LAK run on Nd4InSbS9 (P43212), using the r²SCAN-relaxed structure (remark: 4f levels left out) finished: theoretical least direct gap = 2.87 eV
DFT (PBEsol) run on CsH2PO4 (P21/m) finished: longitudinal speed of sound = 3.39 km/s, transverse speed of sound = 1.77 km/s, Debye temperature = 223 K